First-principles data

C12H16N2O4 (P-1) / r2SCAN+rVV10 / mean Bader basin volume (C) 8.8 Å³ / mean Bader basin volume (H) 6.0 Å³ / mean Bader basin volume (O) 15.5 Å³ / mean Bader basin volume (N) 10.1 Å³
FeRhF₆ (P-31c) / r2SCAN+U / other spins edge below the valence band top 0.08 eV / other spins edge above the conduction band bottom 0.75 eV
HfZrRu2 (P4/mmm) / DFT (r2SCAN) / states at the Fermi level per eV per atom of its element (Hf 5d) 0.19 / states at the Fermi level per eV per atom of its element (Zr 4d) 0.21 / states at the Fermi level per eV per atom of its element (Ru 4d) 0.13
Ba₂TbNbO₆ (I4/m) / DFT (r2SCAN) / mean electron effective mass 0.79 m_e
HfZrTiIr (Imm2) / DFT (r2SCAN) / nearest neighbours (Ti–Ir) 2.74 Å / nearest neighbours (Hf–Ir) 2.82 Å / nearest neighbours (Zr–Ti) 2.84 Å
RbTlNpTe₃ (P2₁/m) / r2SCAN+rVV10 / mean Bader charge (Rb) 0.80 e / mean Bader charge (Tl) 0.25 e / mean Bader charge (Np) 1.66 e / mean Bader charge (Te) -0.90 e
La₂NHTe (I-4m2) / hybrid DFT (HSE06) / calculated least direct gap 1.47 eV / calculated band gap with spin-orbit coupling 1.19 eV / calculated least direct gap with spin-orbit coupling 1.19 eV
BaMn₃(CO₃)₄ (R32) / r2SCAN+U / mean Bader basin volume (Ba) 22.5 Å³ / mean Bader basin volume (Mn) 10.3 Å³ / mean Bader basin volume (C) 3.1 Å³ / mean Bader basin volume (O) 14.2 Å³
Ce₃BeCrS₇ (P6₃) / hybrid DFT (HSE06) / calculated least direct gap 2.12 eV
Sr2MgCu3Sb4 (P-4m2) / DFT (r2SCAN) / field gradient Vzz (Sr) 1.79 ×10²¹ V/m² / field gradient's asymmetry (Sr) 0.08 / quadrupole coupling size (Sr) 13.2 MHz / highest NQR line (Sr) 2.20 MHz / field gradient Vzz (Mg) -0.34 ×10²¹ V/m² / field gradient's asymmetry (Mg) 0.00
Ca₃Ce₂ThP₆ (C2/m) / r2SCAN+rVV10 shifted to the HSE06 gap / calculated onset above band gap 0.40 eV / onset of direct absorption at 10 per μm 1.58 eV / direct absorption at 589 nm 52 per μm / efficiency of an ideal solar cell 0.5 μm thick by direct absorption 21.6 %
Sc2ZrIr3 (P4/mmm) / DFT (r2SCAN) / quadrupole coupling size (Zr) 8.42 MHz / highest NQR line (Zr) 2.53 MHz